Mo$_{6}$AlPt in Pm-3, 1 + 1 superlattice by PET-MAD-S 1.6 (machine-learned potential) => G$_{VRH}$ 131.6 GPa, Young's modulus (Voigt–Reuss–Hill average) 328.8 GPa, maximum zone-centre phonon frequency ω$_{max}$ of the modelled cell 330.6 cm^-1, Hill-averaged Poisson ratio 0.249, longitudinal wave speed c$_{L}$ in a polycrystal 6.035 km/s, speed of sound (shear waves, polycrystal) 3.488 km/s